First-principles data

We ran HSE06 ΔSCF on r²SCAN+rVV10 geometries on a C atom (bonded to 2 H and 2 C) of intact adsorbed EtCOOH on p(2×2) asymmetric-dimer reconstruction of clean Si(100) (adsorbate coverage of 0.85 per nm²) (remark: not checked against measurements) and found that its core-level C 1s binding-energy shift (relative to C bonded to 2 H and 2 C in gaseous EtCOOH) is -2.01 eV. When a C atom (in C4H14N3Zr; bonded to 3 H and N; one of 4 alike) of the adsorbed product of the step O-Zr(NMe2)3* + NH3 → O-Zr(NH2)(NMe2)2* + HNMe2 (earlier: Zr(NMe2)4 binds at O-H and loses NMe2 as HNMe2) on (101) face of alpha-cristobalite SiO2 carrying 4.9 hydroxyls per square nanometre as single silanols (adsorbate coverage of 0.61 per nm²) is calculated with HSE06 ΔSCF on r²SCAN+rVV10 geometries (remark: not checked against measurements; the product may have lower forms), the C 1s BE shift vs. C bonded to 3 H and N in TDMAZ vapor is -0.22 eV.